Simulation summary

Sr2In6Ga (P-3m1)
functional: PBEsol
lowest optical phonon at the zone centre (negative if imaginary): 31.20 cm⁻¹